HSE06 hybrid DFT gives Al- and Ta-codoped o-ZrO2 (Pca2₁), Al at 3.12% and Ta at 3.12% of the cation sublattice (mechanically free, single Zr30AlTaO64 SQS, monodomain, long axis as 1, polarization as 3, sign of P taken from the fluorite reference) (remark: not checked against measurements) an elastic constant C11 of 316 GPa, an elastic constant C22 of 395 GPa, an elastic constant C33 of 396 GPa, an elastic constant C23 of 129 GPa, an elastic constant C13 of 88 GPa and an elastic constant C12 of 119 GPa.

r2SCAN+rVV10 predicts that Pca2₁ Hf0.5Zr0.5O2 ((101) film, +1% biaxial strain, Hf16Zr16O64 SQS cell, single domain, axis 1 = long axis, axis 3 ∥ P (fluorite reference)) (remark: not checked against measurements) has an elastic constant C11 of 369 GPa, an elastic constant C22 of 405 GPa, an elastic constant C33 of 389 GPa, an elastic constant C23 of 126 GPa, an elastic constant C13 of 105 GPa and an elastic constant C12 of 136 GPa.

r2SCAN meta-GGA predicts that Mg-doped wurtzite ZnO with Mg on 50% of cation sites ((0001) film, +2% biaxial strain, one Zn24Mg24O48 SQS, single-domain) (remark: not checked against measurements) has an elastic constant C11 of 197 GPa, an elastic constant C12 of 107 GPa, an elastic constant C13 of 102 GPa, an elastic constant C33 of 129 GPa and an elastic constant C44 of 54 GPa.

r2SCAN+rVV10 gives ZrO2:Ga (Pca2₁, 12.5% cation-site substitution, 3.12% of O sites vacant for charge balance) ((001) film, 0% biaxial strain, Zr28Ga4O62 SQS cell, single domain, axis 1 = long axis, axis 3 ∥ P (fluorite reference)) (remark: not checked against measurements; the polar phase is strongly distorted) an elastic constant C11 of 288 GPa, an elastic constant C22 of 363 GPa, an elastic constant C33 of 372 GPa, an elastic constant C23 of 128 GPa, an elastic constant C13 of 99 GPa and an elastic constant C12 of 125 GPa.